Calculated properties

* InGaZnO4 (P2/m), Au on Ga's site, Ga and Zn ordered in rows, charge 0, atom: Zn with 5 O at 1.91 to 2.42 Å, 3.7 Å from the defect: PBEsol ΔSCF on r²SCAN geometries (remark: such values missed their lab check, which had only other elements) Zn 2p core-level shift relative to the perfect crystal -0.26 eV
* amorphous In-Zn-O with In:Zn = 1:3, Zn atom (neighbours O at 1.94, 1.97, 1.99 and 2.09 Å; nearest metal Zn at 2.94 Å; 2.28 Å from the defect) at interstitial H (charge +1; as a hydroxyl; nearest metals Zn at 2.3 Å, Zn at 2.3 Å, Zn at 2.5 Å, Zn at 2.5 Å and In at 2.6 Å): HSE06 ΔSCF on r²SCAN geometries (remark: not checked against measurements; a learned potential made the glass; without the cell's charged background, about 0.2 eV higher per unit of positive charge) Zn 2p chemical shift in binding energy, referenced to the average of all Zn sites in the defect-free film 0.39 eV
* amorphous Ga-Zn oxide (Ga:Zn = 1:5), Zn atom (with a share of the trapped electrons; neighbours O at 1.91, 2.05 and 2.37 Å; nearest metal Zn at 2.50 Å; 2.4 Å from the defect) at interstitial H (charge -1; as a hydroxyl; nearest metals Zn at 2.3 Å, Zn at 2.4 Å, Ga at 2.5 Å, Zn at 2.5 Å and Zn at 2.6 Å): r²SCAN ΔSCF (remark: not checked against measurements; a learned potential made the glass; it may ionize in a larger cell; metals trap two of the electrons, and in HSE06 such forms are almost never as stable as charge +1; includes a lasting rearrangement of the glass; without the cell's charged background, about 0.2 eV higher per unit of positive charge) Zn 2p chemical shift in binding energy, referenced to the average of all Zn sites in the defect-free film -0.16 eV
* bilayer of a-HfO2 on top of a-In3GaZn2O8, Zn atom (bonded to 3 O at 1.87 to 2.06 Å and 1 N at 1.94 Å; bonded to the added N; 1.3 Å into the amorphous In3GaZn2O8 from the interface) at N on O's site with added H (charge +2; 1.6 Å into the amorphous In3GaZn2O8 from the interface) in a stack: HSE06 ΔSCF (remark: atoms' shifts narrowly missed their lab check; one small model of the interface; includes a wider rearrangement of the stack; a lower structure may be missing) EB(Zn 2p, with defect) − EB(Zn 2p, same atom without defect) 0.09 eV
* wurtzite ZnO (P63mc), Hg on Zn's site, charge 0, atom: Zn with 4 O at 1.97 to 1.99 Å, 5.2 Å from the defect: PBEsol ΔSCF on r²SCAN geometries (remark: such values missed their lab check, which had only other elements) Zn 2p core-level shift relative to the perfect crystal 0.04 eV
* non-crystalline In–Ga–Zn oxide with [In]:[Ga]:[Zn] = 4:2:3, Zn atom (neighbours O at 1.92, 1.98, 2.13 and 2.29 Å; H at 1.69 Å; nearest metal Ga at 2.99 Å; 1.69 Å from the defect) at interstitial H (charge -1; as H on metal; nearest metals Zn at 1.7 Å, In at 2.0 Å, Ga at 2.5 Å, Zn at 3.0 Å and In at 3.1 Å): LAK ΔSCF on r²SCAN geometries (remark: not checked against measurements; a learned potential made the glass; usually not the lowest form at this charge; includes a lasting rearrangement of the glass; without the cell's charged background, about 0.2 eV higher per unit of positive charge) Zn 2p chemical shift in binding energy, referenced to the average of all Zn sites in the defect-free film -0.08 eV
* non-crystalline In–Ga–Zn oxide with [In]:[Ga]:[Zn] = 1:2:1, Zn atom (neighbours O at 1.92, 1.92, 2.08 and 2.09 Å; nearest metal In at 3.21 Å; 2.5 Å from the defect) at interstitial H (charge +1; as a hydroxyl; nearest metals Zn at 2.5 Å, Zn at 2.5 Å, Zn at 2.5 Å, Ga at 3.2 Å and Ga at 3.2 Å): HSE06 ΔSCF on r²SCAN geometries (remark: not checked against measurements; a learned potential made the glass; without the cell's charged background, about 0.2 eV higher per unit of positive charge) Zn 2p chemical shift in binding energy, referenced to the average of all Zn sites in the defect-free film 0.32 eV
* non-crystalline In–Ga–Zn oxide with [In]:[Ga]:[Zn] = 4:1:1, Zn atom (neighbours O at 1.86, 1.86 and 2.01 Å; nearest metal In at 3.02 Å; 2.51 Å from the defect) at an O vacancy (charge +2; the missing O was bonded to 3 In and 1 Zn; nearest metals In at 2.4 Å, In at 2.4 Å, In at 2.5 Å, Zn at 2.5 Å and Zn at 3.2 Å): r²SCAN ΔSCF (remark: not checked against measurements; a learned potential made the glass; without the cell's charged background, about 0.2 eV higher per unit of positive charge) Zn 2p chemical shift in binding energy, referenced to the average of all Zn sites in the defect-free film 0.37 eV
* non-crystalline In–Ga–Zn oxide with [In]:[Ga]:[Zn] = 2:1:1, Zn atom (neighbours O at 1.95, 2.00 and 2.01 Å; H at 1.65 Å; nearest metal Zn at 3.02 Å; 1.65 Å from the defect) at an O vacancy holding one H (charge -1; as H on metal; the missing O was bonded to 1 In, 1 Ga and 2 Zn; nearest metals In at 1.8 Å, Zn at 2.0 Å, Zn at 2.3 Å, Ga at 2.7 Å and Ga at 3.5 Å): LAK ΔSCF on r²SCAN geometries (remark: not checked against measurements; a learned potential made the glass; it may ionize in a larger cell; metals trap two of the electrons, and in HSE06 such forms are almost never as stable as charge +1; without the cell's charged background, about 0.2 eV higher per unit of positive charge) Zn 2p chemical shift in binding energy, referenced to the average of all Zn sites in the defect-free film 0.29 eV
* non-crystalline In–Ga–Zn oxide with [In]:[Ga]:[Zn] = 2:1:2, nearest metal to an H on metal at interstitial H (charge -1): HSE06 ΔSCF on r²SCAN geometries (remark: not checked against measurements; a learned potential made the glass; without the cell's charged background, about 0.2 eV higher per unit of positive charge; some sites include a lasting rearrangement of the glass; most sites probably have a lower form) ΔEB(Zn 2p) relative to the Zn average in the defect-free film (mean of 9 sites where the atom is Zn) -0.19 eV, ΔEB(Zn 2p) relative to the Zn average in the defect-free film (minimum of 9 Zn sites) -0.78 eV, shift in Zn 2p core-electron binding energy (ΔCEBE) from the Zn average of the film without defects, maximum of 9 zinc sites 0.34 eV
* non-crystalline In–Ga–Zn oxide with [In]:[Ga]:[Zn] = 5:1:3, Zn atom (neighbours O at 1.82, 1.84 and 1.99 Å; nearest metal Ga at 2.78 Å; 2.66 Å from the defect) at an O vacancy (charge +2; the missing O was bonded to 1 Ga and 2 Zn; nearest metals Zn at 2.4 Å, Ga at 2.5 Å, Zn at 2.7 Å, Zn at 3.0 Å and Zn at 3.4 Å): HSE06 ΔSCF on r²SCAN geometries (remark: not checked against measurements; a learned potential made the glass; includes a lasting rearrangement of the glass; without the cell's charged background, about 0.2 eV higher per unit of positive charge) Zn 2p chemical shift in binding energy, referenced to the average of all Zn sites in the defect-free film 0.83 eV
* non-crystalline In–Ga–Zn oxide with [In]:[Ga]:[Zn] = 5:1:6, Zn atom (neighbours O at 1.95, 1.99, 2.03 and 2.05 Å; nearest metal In at 3.02 Å; 2.24 Å from the defect) at interstitial H (charge +1; as a hydroxyl; nearest metals Zn at 2.2 Å, Zn at 2.5 Å, In at 2.6 Å, In at 2.7 Å and Ga at 2.9 Å): LAK ΔSCF on r²SCAN geometries (remark: not checked against measurements; a learned potential made the glass; without the cell's charged background, about 0.2 eV higher per unit of positive charge) Zn 2p chemical shift in binding energy, referenced to the average of all Zn sites in the defect-free film 0.40 eV